Calculated properties

CaBi2O4 (space group C2/m)
functional: r2SCAN+rVV10
modulus of rigidity: 32 GPa
elastic modulus (E): 81 GPa

hexagonal Co2GeZn (space group P-6m2)
functional: r2SCAN meta-GGA
total magnetic moment per atom: 0.0 μB per atom

tetragonal CuNi2Pd2 (space group I4/mmm)
functional: r2SCAN meta-GGA
compression modulus: 189 GPa

orthorhombic Cr2O5Sn (space group Cmcm)
functional: r2SCAN+U+rVV10
ρ_calc: 5.34 g/cc
decomposition energy (negative if stable): 122 meV per atom

monoclinic KO17Si6V3 (space group Cc)
functional: r2SCAN+U+rVV10
maximum local moment m_max: 1.57 Bohr magnetons
magnetic polarization J: 0.00 T
energy of the lowest non-ferromagnetic order relative to the ferromagnetic state: -13 meV per magnetic atom

HfSi6 (space group Cmcm)
functional: r2SCAN meta-GGA
ρ_calc: 4.49 g/cc
decomposition energy (negative if stable): 494 meV per atom
atomization energy per atom: 4.66 eV/atom
DOS at the Fermi level: 0.50 per eV per atom

chalcopyrite GeSb2Zn
functional: HSE06 hybrid DFT
calculated smallest direct band-gap energy Eg,dir: 0.59 eV
calculated band gap with SOC: 0.37 eV

monoclinic CuIrSi2 (space group C2/m)
functional: r2SCAN meta-GGA
formation energy per atom: -0.4 eV/atom

AuScTe3 (space group P-1)
functional: r2SCAN+rVV10
formation energy per atom: -0.6 eV/atom

monoclinic Mo3NiTe3 (space group C2/m)
functional: vdW-DF-cx
formation energy per atom: -0.1 eV/atom

monoclinic Ba3N4Sn3 (space group C2)
functional: r2SCAN meta-GGA
total magnetic moment per atom: 0.0 μB per atom

tetragonal Hf10MnSb5 (space group I422)
functional: r2SCAN meta-GGA
formation energy per atom: -0.5 eV/atom

AgGeF3 (space group P21/c)
functional: r2SCAN meta-GGA
formation energy per atom: -1.9 eV/atom

triclinic Fe7O8 (space group P-1)
functional: r2SCAN+U
ρ_calc: 5.44 g/cc
decomposition energy (negative if stable): 69 meV per atom

orthorhombic CaO6Ta3 (space group Immm)
functional: r2SCANh
formation energy per atom: -3.0 eV/atom

Ag3ZrNbS5 (space group P3)
functional: r2SCAN+rVV10
ρ_calc: 5.40 g/cc
decomposition energy (negative if stable): 37 meV per atom
atomization energy per atom: 4.68 eV/atom
DOS at the Fermi level: 0.14 per eV per atom